DFT results

compound  symmetry  theory  result
Sr4RhAg  C2/c  r2SCAN meta-GGA  electrons per atom (filled shells, Rh 4d) 9.0; band centre from the Fermi level (filled shells, Rh 4d) -1.75 eV; electrons per atom (filled shells, Ag 4d) 9.9; band centre from the Fermi level (filled shells, Ag 4d) -4.98 eV
BaSrZnGa  F$\bar{4}$3m  r2SCAN meta-GGA  electrons per atom (filled shells, Ga 4p) 3.2; band centre from the Fermi level (filled shells, Ga 4p) -0.81 eV
Ti$_{2}$AgSn  P4/mmm  r2SCAN meta-GGA  electrons per atom (filled shells, Sn 5p) 3.3; band centre from the Fermi level (filled shells, Sn 5p) -3.41 eV
Y$_{2}$MgRu$_{2}$  P4/mbm  r2SCAN meta-GGA  electrons per atom (filled shells, Y 4d) 2.0; band centre from the Fermi level (filled shells, Y 4d) -2.01 eV; electrons per atom (filled shells, Ru 4d) 7.6; band centre from the Fermi level (filled shells, Ru 4d) -1.81 eV
Y4CuZn2Ga  R-3m  r2SCAN meta-GGA  electrons per atom (filled shells, Ga 4s) 1.2; band centre from the Fermi level (filled shells, Ga 4s) -6.35 eV; electrons per atom (filled shells, Ga 4p) 2.7; band centre from the Fermi level (filled shells, Ga 4p) -1.88 eV
Pd$_{2}$Cu$_{2}$P  Ccc2  r2SCAN meta-GGA  electrons per atom (filled shells, Pd 4d) 9.3; band centre from the Fermi level (filled shells, Pd 4d) -3.08 eV; electrons per atom (filled shells, Cu 3d) 9.7; band centre from the Fermi level (filled shells, Cu 3d) -2.96 eV; electrons per atom (filled shells, P 3p) 3.9; band centre from the Fermi level (filled shells, P 3p) -5.13 eV
W$_{2}$CoIr$_{9}$  P4/mmm  r2SCAN meta-GGA  electrons per atom (filled shells, W 5d) 4.8; band centre from the Fermi level (filled shells, W 5d) -4.10 eV; electrons per atom (filled shells, Co 3d) 7.6; band centre from the Fermi level (filled shells, Co 3d) -2.72 eV; electrons per atom (filled shells, Ir 5d) 7.9; band centre from the Fermi level (filled shells, Ir 5d) -3.78 eV
TlBiHgCl$_{6}$  P$\bar{3}$1c  r²SCAN+rVV10  electrons per atom (filled shells, Hg 5d) 10; band centre from the valence band top (filled shells, Hg 5d) -5.56 eV; electrons per atom (filled shells, Cl 3p) 5.5; band centre from the valence band top (filled shells, Cl 3p) -2.05 eV
La2TiRh3As4  P-4m2  r2SCAN meta-GGA  electrons per atom (filled shells, La 5d) 2.2; band centre from the Fermi level (filled shells, La 5d) -2.80 eV; electrons per atom (filled shells, La 4f) 0.2; band centre from the Fermi level (filled shells, La 4f) -1.83 eV; electrons per atom (filled shells, Ti 3d) 2.9; band centre from the Fermi level (filled shells, Ti 3d) -1.85 eV
C$_{8}$H$_{12}$N$_{2}$O$_{6}$  P2$_{1}$/c  r²SCAN+rVV10  electrons per atom (filled shells, N 2p) 3.4; band centre from the valence band top (filled shells, N 2p) -3.63 eV
Lu(CH$_{3}$ON)$_{2}$(HCO$_{2}$)$_{3}$  C2  r2SCAN meta-GGA  electrons per atom (filled shells, Lu 4f) 14; band centre from the valence band top (filled shells, Lu 4f) -1.86 eV; electrons per atom (filled shells, C 2p) 2.0; band centre from the valence band top (filled shells, C 2p) -5.70 eV; electrons per atom (filled shells, O 2p) 4.7; band centre from the valence band top (filled shells, O 2p) -2.86 eV
Ti2SnO6  P-31m  r2SCAN meta-GGA  electrons per atom (filled shells, Ti 3d) 1.9; band centre from the valence band top (filled shells, Ti 3d) -3.23 eV; electrons per atom (filled shells, Sn 5s) 0.6; band centre from the valence band top (filled shells, Sn 5s) -6.71 eV; electrons per atom (filled shells, Sn 5p) 0.8; band centre from the valence band top (filled shells, Sn 5p) -4.30 eV